Simulation summary

- BeMoN₂ (P6₃mc): DFT (r2SCAN) net magnetic moment 0.00 μB/atom
- Sc2Ag3Sb3 (P4mm): r2SCAN+rVV10 net magnetic moment 0.00 μB/atom
- Co₄Fe₂GaSi (P4/mmm): DFT (r2SCAN) net magnetic moment 1.38 μB/atom
- Cu4OI2 (P222): r2SCAN+rVV10 net magnetic moment 0.00 μB/atom
- Be₃N₄W (P6₃mc): DFT (r2SCAN) net magnetic moment 0.00 μB/atom
- AuCu₄Ni₂Pd₅ (P4/mmm): DFT (PBEsol) net magnetic moment 0.00 μB/atom
- Co₈Mn₄Si₃Ti (Pm3̄m): DFT (r2SCAN) net magnetic moment 1.25 μB/atom
- AgCaTe₂ (P1): DFT (r2SCAN) net magnetic moment 0.00 μB/atom
- normal spinel In₂MgS₄: DFT (r2SCAN) net magnetic moment 0.00 μB/atom
- AuGaO₅Si (P2₁/c): DFT (r2SCAN) net magnetic moment 0.00 μB/atom
- HfRu₂Se₆ (Pbca): r2SCAN+rVV10 net magnetic moment 0.00 μB/atom
- NaCdOF (P4/mmm): DFT (r2SCAN) net magnetic moment 0.00 μB/atom
- As₄CuGaGeSn (I4̄): DFT (r2SCAN) net magnetic moment 0.00 μB/atom
- CoF₇NiSc (Cc): r2SCAN+U+rVV10 net magnetic moment 0.00 μB/atom
- Be₉Co₂Si (P4̄m2): DFT (r2SCAN) net magnetic moment 0.00 μB/atom
- Cu₆Y₅ (Cmmm): DFT (r2SCAN) net magnetic moment 0.00 μB/atom